First-principles data

Crystal & Symmetry & Functional & Result \\
\hline
Nb$_2$Cr$_4$C$_3$ & Pnma & DFT (r2SCAN) & ρ$_{calc}$ 6.85 g/cc; formation energy with respect to competing phases 60 meV atom⁻¹; E$_{coh}$ 5.74 eV/atom; density of states at the Fermi level 0.22 per eV per atom \\
Ca$_4$Y$_2$Mn$_3$Al$_9$(110) & C2/m & DFT (r2SCAN) & surface formation energy 1.14 J/m² \\